| formula | space group | system | theory | result |
|---|---|---|---|---|
| ReB2 | R-3m, rhombohedral | - | r²SCAN | minimum optical phonon frequency ω_min at the Γ point (imaginary modes negative) 91.74 cm-1 |
| In2C3N6 | C2/m, monoclinic | uniaxial strain ε = +1.5% along [100] | B3LYP | computed direct gap E_g,dir 3.157 eV |
| Ta2NbC2N | Cm, monoclinic | - | PBEsol | volume per atom 11.1 Å³/atom |
| O1-NiO2 | - | under +2.4% shear between [1-100] and [0001] | HSE06+D3 | computed bandgap 2.64 eV |
| CdBe2S2Se | Imm2, orthorhombic | uniaxial strain ε = -1.6% along [100] | GLLB-SC | computed direct gap E_g,dir 2.774 eV |
| Zn5HgS2Te4 | P3m1, trigonal | - | HSE06 | volume per atom 26.9 Å³/atom |
| Cu2ZnHfS4 | I-42m, tetragonal | +1.6% equibiaxial strain in (001) | HSE12s+SOC | computed bandgap 2.45 eV |
| HgGeS | P3m1, trigonal | -1.2% equibiaxial strain in (0001) | r2SCAN+rVV10 | computed direct gap E_g,dir 1.347 eV |
| BeCN2 | I-4m2, tetragonal | - | optB86b-vdW | bulk elastic modulus 122 GPa |
| Hf8Co2MgAg | I4/mmm, tetragonal | - | optPBE-vdW | volume per atom 19.6 Å³/atom |
| CaCu2SiS4 | I-42m | -0.8% uniaxial strain along [100] | RS-DDH | computed bandgap 3.17 eV |
| InAlSb2 | Pmm2 | - | LDA | computed direct gap E_g,dir 0.581 eV |